Formula & Space group & System & Functional & Remark & top zone-centre optical mode [1/cm] \\
\hline
ZnCu2SiS2Te2 & C2 & biaxially strained by +1.5% in the (001) plane, cell otherwise fixed & PET-MAD-S 1.6 (machine-learned potential) & without LO-TO splitting & 419 \\
Ga2Ge & C2/m & - & HSE06 & without LO-TO splitting & 139 \\
V3NbSc4Si4 & I-42m & - & GGA-PBEsol & without LO-TO splitting & 373 \\
PF3 & Ama2 & under an applied pressure of 1.5 GPa & HSE06+D3(BJ) & without LO-TO splitting & 869 \\